Calculated properties

r²SCAN shifted to the HSE06 gap gives triclinic Li6Pb2O7 in P-1 a direct optical absorption onset E_onset at 1 μm⁻¹ of 2.99 eV, a calculated offset of the absorption onset above the band gap of 0.18 eV, a direct optical absorption onset E_onset at 10 μm⁻¹ of 3.73 eV, an α_dir(589 nm) of 0.00 per μm and a theoretical maximum power conversion efficiency of a 0.5 μm thick solar cell from direct absorption of 4.9 %.
r²SCAN+U shifted to the HSE06 gap predicts that tetragonal SrFeF4 in I4/mcm has a direct optical absorption onset E_onset at 1 μm⁻¹ of 5.32 eV, a calculated offset of the absorption onset above the band gap of 0.94 eV, a direct optical absorption onset E_onset at 10 μm⁻¹ of 6.61 eV, an α_dir(589 nm) of 0.00 per μm and a theoretical maximum power conversion efficiency of a 0.5 μm thick solar cell from direct absorption of 0.0 %.
r²SCAN+rVV10 shifted to the HSE06 gap gives rhombohedral Rb3Sc3NpS8 in R-3m a direct optical absorption onset E_onset at 1 μm⁻¹ of 3.43 eV, a calculated offset of the absorption onset above the band gap of 0.61 eV, a direct optical absorption onset E_onset at 10 μm⁻¹ of 4.15 eV, an α_dir(589 nm) of 0.00 per μm and a theoretical maximum power conversion efficiency of a 0.5 μm thick solar cell from direct absorption of 1.5 %.
r²SCAN shifted to the HSE06 gap gives triclinic Na2Li8U11W2O44 in P-1 a direct optical absorption onset E_onset at 1 μm⁻¹ of 3.80 eV, a calculated offset of the absorption onset above the band gap of 0.51 eV, a direct optical absorption onset E_onset at 10 μm⁻¹ of 4.23 eV, an α_dir(589 nm) of 0.00 per μm and a theoretical maximum power conversion efficiency of a 0.5 μm thick solar cell from direct absorption of 0.5 %.
r²SCAN shifted to the HSE06 gap predicts that orthorhombic SmV2O6(IO3) in Pbcm (remark: 4f levels left out) has a direct optical absorption onset E_onset at 1 μm⁻¹ of 3.94 eV, a calculated offset of the absorption onset above the band gap of 0.08 eV, a direct optical absorption onset E_onset at 10 μm⁻¹ of 4.38 eV, an α_dir(589 nm) of 0.00 per μm and a theoretical maximum power conversion efficiency of a 0.5 μm thick solar cell from direct absorption of 0.1 %.
r²SCAN shifted to the HSE06 gap predicts that tetragonal Cs2AgAuH6 in I4/mmm has a direct optical absorption onset E_onset at 1 μm⁻¹ of 3.47 eV, a calculated offset of the absorption onset above the band gap of 0.21 eV, a direct optical absorption onset E_onset at 10 μm⁻¹ of 3.52 eV, an α_dir(589 nm) of 0.00 per μm and a theoretical maximum power conversion efficiency of a 0.5 μm thick solar cell from direct absorption of 1.3 %.
r²SCAN shifted to the HSE06 gap predicts that rhombohedral Gd4Si3S12 in R3c has a direct optical absorption onset E_onset at 1 μm⁻¹ of 3.21 eV, a calculated offset of the absorption onset above the band gap of 0.14 eV, a direct optical absorption onset E_onset at 10 μm⁻¹ of 3.78 eV, an α_dir(589 nm) of 0.00 per μm and a theoretical maximum power conversion efficiency of a 0.5 μm thick solar cell from direct absorption of 2.7 %.
r²SCAN shifted to the HSE06 gap gives monoclinic ZnB2O4 in C2/c a direct optical absorption onset E_onset at 1 μm⁻¹ of 7.03 eV, a calculated offset of the absorption onset above the band gap of 0.49 eV, a direct optical absorption onset E_onset at 10 μm⁻¹ of 7.78 eV, an α_dir(589 nm) of 0.00 per μm and a theoretical maximum power conversion efficiency of a 0.5 μm thick solar cell from direct absorption of 0.0 %.
r²SCAN shifted to the HSE06 gap + SOC gives trigonal Cs3AtCl2 in P-3m1 a direct optical absorption onset E_onset at 1 μm⁻¹ of 3.73 eV, a calculated offset of the absorption onset above the band gap of 0.21 eV, a direct optical absorption onset E_onset at 10 μm⁻¹ of 4.85 eV, an α_dir(589 nm) of 0.00 per μm and a theoretical maximum power conversion efficiency of a 0.5 μm thick solar cell from direct absorption of 0.7 %.
r²SCAN shifted to the HSE06 gap gives monoclinic K2NdAcO4 in P2/m (remark: 4f levels left out) a direct optical absorption onset E_onset at 1 μm⁻¹ of 4.97 eV, a calculated offset of the absorption onset above the band gap of 0.30 eV, a direct optical absorption onset E_onset at 10 μm⁻¹ of 5.49 eV, an α_dir(589 nm) of 0.00 per μm and a theoretical maximum power conversion efficiency of a 0.5 μm thick solar cell from direct absorption of 0.0 %.
r²SCAN+rVV10 shifted to the HSE06 gap gives monoclinic C3H4Cl2N4O4 in Cc a direct optical absorption onset E_onset at 1 μm⁻¹ of 3.23 eV, a calculated offset of the absorption onset above the band gap of 0.05 eV, a direct optical absorption onset E_onset at 10 μm⁻¹ of 3.57 eV, an α_dir(589 nm) of 0.00 per μm and a theoretical maximum power conversion efficiency of a 0.5 μm thick solar cell from direct absorption of 2.1 %.
r²SCAN+rVV10 shifted to the HSE06 gap predicts that triclinic C17H17FO2 in P-1 has a direct optical absorption onset E_onset at 1 μm⁻¹ of 3.74 eV, a calculated offset of the absorption onset above the band gap of 0.12 eV, a direct optical absorption onset E_onset at 10 μm⁻¹ of 4.43 eV, an α_dir(589 nm) of 0.00 per μm and a theoretical maximum power conversion efficiency of a 0.5 μm thick solar cell from direct absorption of 0.5 %.
r²SCAN+rVV10 shifted to the HSE06 gap predicts that tetragonal BaHI in P4/nmm has a direct optical absorption onset E_onset at 1 μm⁻¹ of 4.66 eV, a calculated offset of the absorption onset above the band gap of 1.08 eV, a direct optical absorption onset E_onset at 10 μm⁻¹ of 4.94 eV, an α_dir(589 nm) of 0.00 per μm and a theoretical maximum power conversion efficiency of a 0.5 μm thick solar cell from direct absorption of 0.0 %.
r²SCAN+rVV10 shifted to the HSE06 gap predicts that trigonal ZrSnCl6 in P-31c has a direct optical absorption onset E_onset at 1 μm⁻¹ of 3.60 eV, a calculated offset of the absorption onset above the band gap of 0.04 eV, a direct optical absorption onset E_onset at 10 μm⁻¹ of 3.60 eV, an α_dir(589 nm) of 0.00 per μm and a theoretical maximum power conversion efficiency of a 0.5 μm thick solar cell from direct absorption of 0.9 %.
r²SCAN shifted to the HSE06 gap gives monoclinic CaAg2F8 in C2/c a direct optical absorption onset E_onset at 1 μm⁻¹ of 3.57 eV, a calculated offset of the absorption onset above the band gap of 0.07 eV, a direct optical absorption onset E_onset at 10 μm⁻¹ of 3.70 eV, an α_dir(589 nm) of 0.00 per μm and a theoretical maximum power conversion efficiency of a 0.5 μm thick solar cell from direct absorption of 1.0 %.
r²SCAN+rVV10 shifted to the HSE06 gap gives triclinic C14H12N2O4SZn in P-1 a direct optical absorption onset E_onset at 1 μm⁻¹ of 3.57 eV, a calculated offset of the absorption onset above the band gap of 0.12 eV, a direct optical absorption onset E_onset at 10 μm⁻¹ of 3.77 eV, an α_dir(589 nm) of 0.00 per μm and a theoretical maximum power conversion efficiency of a 0.5 μm thick solar cell from direct absorption of 1.0 %.
r²SCAN+rVV10 shifted to the HSE06 gap predicts that trigonal CeMo2O8 in P-3m1 has a direct optical absorption onset E_onset at 1 μm⁻¹ of 3.78 eV, a calculated offset of the absorption onset above the band gap of 0.12 eV, a direct optical absorption onset E_onset at 10 μm⁻¹ of 3.83 eV, an α_dir(589 nm) of 0.00 per μm and a theoretical maximum power conversion efficiency of a 0.5 μm thick solar cell from direct absorption of 0.4 %.
r²SCAN shifted to the HSE06 gap predicts that Ba2La3Ti3NbO15 in P3c1 has a direct optical absorption onset E_onset at 1 μm⁻¹ of 4.49 eV, a calculated offset of the absorption onset above the band gap of 0.15 eV, a direct optical absorption onset E_onset at 10 μm⁻¹ of 4.80 eV, an α_dir(589 nm) of 0.00 per μm and a theoretical maximum power conversion efficiency of a 0.5 μm thick solar cell from direct absorption of 0.0 %.
r²SCAN shifted to the HSE06 gap gives Ba2Y2Ge4O13 in C2/c a direct optical absorption onset E_onset at 1 μm⁻¹ of 5.66 eV, a calculated offset of the absorption onset above the band gap of 0.16 eV, a direct optical absorption onset E_onset at 10 μm⁻¹ of 6.60 eV, an α_dir(589 nm) of 0.00 per μm and a theoretical maximum power conversion efficiency of a 0.5 μm thick solar cell from direct absorption of 0.0 %.
r²SCAN+rVV10 shifted to the HSE06 gap gives triclinic C20H20Cl4CuN14 in P-1 a direct optical absorption onset E_onset at 1 μm⁻¹ of 3.30 eV, a calculated offset of the absorption onset above the band gap of 0.43 eV, a direct optical absorption onset E_onset at 10 μm⁻¹ of 4.76 eV, an α_dir(589 nm) of 0.00 per μm and a theoretical maximum power conversion efficiency of a 0.5 μm thick solar cell from direct absorption of 1.9 %.
r²SCAN shifted to the HSE06 gap gives Ce3Si6N11 in P4bm a direct optical absorption onset E_onset at 1 μm⁻¹ of 3.58 eV, a calculated offset of the absorption onset above the band gap of 0.05 eV, a direct optical absorption onset E_onset at 10 μm⁻¹ of 6.47 eV, an α_dir(589 nm) of 0.00 per μm and a theoretical maximum power conversion efficiency of a 0.5 μm thick solar cell from direct absorption of 0.9 %.
r²SCAN shifted to the HSE06 gap gives tetragonal Cs2Ba(O2)2 in I-42d a direct optical absorption onset E_onset at 1 μm⁻¹ of 4.23 eV, a calculated offset of the absorption onset above the band gap of 0.12 eV, a direct optical absorption onset E_onset at 10 μm⁻¹ of 4.79 eV, an α_dir(589 nm) of 0.00 per μm and a theoretical maximum power conversion efficiency of a 0.5 μm thick solar cell from direct absorption of 0.0 %.
r²SCAN shifted to the HSE06 gap gives monoclinic LaPuO5 in C2/c a direct optical absorption onset E_onset at 1 μm⁻¹ of 3.31 eV, a calculated offset of the absorption onset above the band gap of 0.27 eV, a direct optical absorption onset E_onset at 10 μm⁻¹ of 3.43 eV, an α_dir(589 nm) of 0.00 per μm and a theoretical maximum power conversion efficiency of a 0.5 μm thick solar cell from direct absorption of 2.2 %.
r²SCAN shifted to the HSE06 gap predicts that monoclinic PbZnP2O7 in P21/c has a direct optical absorption onset E_onset at 1 μm⁻¹ of 6.09 eV, a calculated offset of the absorption onset above the band gap of 0.25 eV, a direct optical absorption onset E_onset at 10 μm⁻¹ of 6.45 eV, an α_dir(589 nm) of 0.00 per μm and a theoretical maximum power conversion efficiency of a 0.5 μm thick solar cell from direct absorption of 0.0 %.
r²SCAN+rVV10 shifted to the HSE06 gap gives triclinic C21H14BrFO2S in P-1 a direct optical absorption onset E_onset at 1 μm⁻¹ of 3.34 eV, a calculated offset of the absorption onset above the band gap of 0.04 eV, a direct optical absorption onset E_onset at 10 μm⁻¹ of 3.47 eV, an α_dir(589 nm) of 0.00 per μm and a theoretical maximum power conversion efficiency of a 0.5 μm thick solar cell from direct absorption of 2.1 %.
r²SCAN+U+rVV10 shifted to the HSE06 gap predicts that triclinic AuTiF6 in P-1 has a direct optical absorption onset E_onset at 1 μm⁻¹ of 3.10 eV, a calculated offset of the absorption onset above the band gap of 0.07 eV, a direct optical absorption onset E_onset at 10 μm⁻¹ of 3.10 eV, an α_dir(589 nm) of 0.00 per μm and a theoretical maximum power conversion efficiency of a 0.5 μm thick solar cell from direct absorption of 1.8 %.
r²SCAN shifted to the HSE06 gap predicts that orthorhombic Li3Cu3Ta2S8 in I222 has a direct optical absorption onset E_onset at 1 μm⁻¹ of 3.38 eV, a calculated offset of the absorption onset above the band gap of 0.22 eV, a direct optical absorption onset E_onset at 10 μm⁻¹ of 3.65 eV, an α_dir(589 nm) of 0.00 per μm and a theoretical maximum power conversion efficiency of a 0.5 μm thick solar cell from direct absorption of 2.0 %.
r²SCAN+rVV10 shifted to the HSE06 gap predicts that rhombohedral CsTmS2 in R-3m (remark: 4f levels left out) has a direct optical absorption onset E_onset at 1 μm⁻¹ of 3.72 eV, a calculated offset of the absorption onset above the band gap of 0.72 eV, a direct optical absorption onset E_onset at 10 μm⁻¹ of 3.88 eV, an α_dir(589 nm) of 0.00 per μm and a theoretical maximum power conversion efficiency of a 0.5 μm thick solar cell from direct absorption of 0.4 %.
r²SCAN+U shifted to the HSE06 gap predicts that AcCoSbO6 in C2 has a direct optical absorption onset E_onset at 1 μm⁻¹ of 3.19 eV, a calculated offset of the absorption onset above the band gap of 0.06 eV, a direct optical absorption onset E_onset at 10 μm⁻¹ of 3.54 eV, an α_dir(589 nm) of 0.00 per μm and a theoretical maximum power conversion efficiency of a 0.5 μm thick solar cell from direct absorption of 2.9 %.
r²SCAN+rVV10 shifted to the HSE06 gap gives triclinic C22H24Cl2Cu2F2N4O12 in P-1 a direct optical absorption onset E_onset at 1 μm⁻¹ of 3.15 eV, a calculated offset of the absorption onset above the band gap of 0.00 eV, a direct optical absorption onset E_onset at 10 μm⁻¹ of 3.15 eV, an α_dir(589 nm) of 0.00 per μm and a theoretical maximum power conversion efficiency of a 0.5 μm thick solar cell from direct absorption of 2.0 %.
r²SCAN+U shifted to the HSE06 gap predicts that MgMn3O(PO4)3 in P21/m has a direct optical absorption onset E_onset at 1 μm⁻¹ of 3.04 eV, a calculated offset of the absorption onset above the band gap of 0.11 eV, a direct optical absorption onset E_onset at 10 μm⁻¹ of 3.74 eV, an α_dir(589 nm) of 0.00 per μm and a theoretical maximum power conversion efficiency of a 0.5 μm thick solar cell from direct absorption of 4.3 %.
r²SCAN+rVV10 shifted to the HSE06 gap gives triclinic C12H9AgN4O3 in P-1 a direct optical absorption onset E_onset at 1 μm⁻¹ of 3.53 eV, a calculated offset of the absorption onset above the band gap of 0.05 eV, a direct optical absorption onset E_onset at 10 μm⁻¹ of 4.03 eV, an α_dir(589 nm) of 0.00 per μm and a theoretical maximum power conversion efficiency of a 0.5 μm thick solar cell from direct absorption of 1.1 %.